Simulation summary

crystal  space group  case  method  remark  result
AuCu3-type LaPb<sub>3</sub>  -  -  PBEsol + Boltzmann transport with electron-phonon scattering  the same calculation in r2SCAN missed its lab check  phonon-limited electrical resistivity at 295 K 18.0 μΩ cm; electron mean free path at 295 K, ρλ/ρ<sub>ph</sub> 5.84 nm
Ti<sub>2</sub>AlC MAX phase  P6<sub>3</sub>/mmc  -  r2SCAN + Boltzmann transport with electron-phonon scattering  this method missed its lab check  electron-phonon resistivity at 295 K along [100] 8.22 μΩ cm; c-axis phonon-limited resistivity at 295 K 32.1 μΩ cm; resistivity due to phonon scattering at T = 295 K (1/σ<sub>avg</sub>, with σ averaged over directions) 10.9 μΩ cm; electron mean free path at 295 K, ρλ/ρ<sub>ph</sub> 15.3 nm
Nb<sub>2</sub>CP MAX phase  -  -  r2SCAN + Boltzmann transport with electron-phonon scattering  this method missed its lab check  electron-phonon resistivity at 295 K along [100] 19.0 μΩ cm; c-axis phonon-limited resistivity at 295 K 16.2 μΩ cm; resistivity due to phonon scattering at T = 295 K (1/σ<sub>avg</sub>, with σ averaged over directions) 18.0 μΩ cm; electron mean free path at 295 K, ρλ/ρ<sub>ph</sub> 6.90 nm
L11 PtCu  -  -  PBEsol + Boltzmann transport  the same calculation in r2SCAN missed its lab check  electron-phonon resistivity at 295 K along [100] 2.76 μΩ cm; c-axis phonon-limited resistivity at 295 K 4.45 μΩ cm; orientationally averaged phonon-limited resistivity at 295 K 3.16 μΩ cm
MgCu<sub>4</sub>In  F-43m  -  RPBE + Boltzmann transport  the same calculation in r2SCAN missed its lab check  phonon-limited electrical resistivity at 295 K 9.87 μΩ cm; phonon-limited electrical resistivity at 373 K 12.6 μΩ cm; phonon-limited electrical resistivity at 673 K 22.8 μΩ cm
φ-AgIn2  I4/mcm  -  PBEsol + Boltzmann transport  the same calculation in r2SCAN missed its lab check  electron-phonon resistivity at 295 K along [100] 9.31 μΩ cm; c-axis phonon-limited resistivity at 295 K 10.3 μΩ cm; orientationally averaged phonon-limited resistivity at 295 K 9.63 μΩ cm
Pd<sub>3</sub>In  Pm-3m  -  r2SCAN with spin–orbit coupling + Boltzmann transport  the same calculation in r2SCAN missed its lab check  phonon-limited electrical resistivity at 295 K 10.7 μΩ cm; phonon-limited electrical resistivity at 373 K 13.7 μΩ cm; phonon-limited electrical resistivity at 673 K 24.5 μΩ cm
Ba  Fm-3m  -  RPBE + Boltzmann transport with electron-phonon scattering  the lattice has imaginary phonons at 295 K in one or more functionals  phonon-limited electrical resistivity at 295 K 62.8 μΩ cm; electron mean free path at 295 K, ρλ/ρ<sub>ph</sub> 5.62 nm
NiAs-type RhTe  -  -  RPBE + Boltzmann transport  the same calculation in r2SCAN missed its lab check  electron-phonon resistivity at 295 K along [100] 26.5 μΩ cm; c-axis phonon-limited resistivity at 295 K 23.4 μΩ cm; orientationally averaged phonon-limited resistivity at 295 K 25.4 μΩ cm
HgCd2  I4/mmm  -  RPBE + Boltzmann transport with electron-phonon scattering  the same calculation in r2SCAN missed its lab check; the phonons aren't converged  electron-phonon resistivity at 295 K along [100] 26.0 μΩ cm; c-axis phonon-limited resistivity at 295 K 17.5 μΩ cm; resistivity due to phonon scattering at T = 295 K (1/σ<sub>avg</sub>, with σ averaged over directions) 22.4 μΩ cm; electron mean free path at 295 K, ρλ/ρ<sub>ph</sub> 5.08 nm
orthorhombic PtGe  -  axes b < a < c  r2SCAN + Boltzmann transport with electron-phonon scattering  this method missed its lab check  electron-phonon resistivity at 295 K along [100] 27.4 μΩ cm; b-axis phonon-limited resistivity at 295 K 17.3 μΩ cm; c-axis phonon-limited resistivity at 295 K 24.4 μΩ cm; resistivity due to phonon scattering at T = 295 K (1/σ<sub>avg</sub>, with σ averaged over directions) 22.2 μΩ cm; electron mean free path at 295 K, ρλ/ρ<sub>ph</sub> 8.22 nm
α-Ti  P63/mmc  -  RPBE + Boltzmann transport  the lattice has imaginary phonons at 295 K in one or more functionals; the mean free path is too short for Boltzmann transport to be reliable  electron-phonon resistivity at 295 K along [100] 45.0 μΩ cm; c-axis phonon-limited resistivity at 295 K 45.3 μΩ cm; orientationally averaged phonon-limited resistivity at 295 K 45.1 μΩ cm